First-principles data

Mg<sub>2</sub>SiGeO<sub>6</sub> (C2/m), 1/1 SL; DFT-r2SCAN; mean distance from Si to its 6 nearest neighbours: 1.814 Å; mean distance from Ge to its 6 nearest neighbours: 1.896 Å